DFT results

[DFT-PBEsol] Ca2SrZn9 (No. 12), Sc on the Ca site, substitution level 1/6: DOS within ~0.4 eV of EF = 0.448 states/eV per atom
[PET-OMat-S (machine-learned potential)] CaGe2Rh2 (No. 129), neutral Rh monovacancy (4-fold site), 30 atoms per supercell, pure elements as reference: energy of formation = 1.80 eV
[DFT (r2SCAN)] AsMnRu2 (No. 225), (110)-oriented surface, 8.4 Å thick: DOS within ~0.2 eV of EF = 0.561 states/eV per atom, degree of spin polarisation around EF = 36.83 %, largest local magnetic moment (spin contribution) = 4.042 Bohr magnetons
[HSE12] Ti2MnRh2CuGa2 (P-4m2), neutral Rh-on-Cu antisite, 32-atom cell: DOS within ~0.4 eV of EF = 0.223 states/eV per atom
[r2SCAN-L] Nb2TlV3 (No. 38): DOS within ~0.4 eV of EF = 0.939 states/eV per atom
[PET-OMat-S (machine-learned potential)] CuPtZn3 (No. 15), (001)-oriented surface, 4.3 Å thick: surface energy σ = 0.91 J/m^2
[r2SCAN+D3(BJ)-ATM] ordered Zr0.8Ti0.2Zn (No. 123): cell volume per atom = 17.5 Å^3/atom
[DFT-PBEsol] CaCo4LaP4 (No. 123), (101)-oriented surface, 3.5 Å thick: DOS within ~0.2 eV of EF = 0.803 states/eV per atom, degree of spin polarisation around EF = -29.91 %, largest local magnetic moment (spin contribution) = 0.794 Bohr magnetons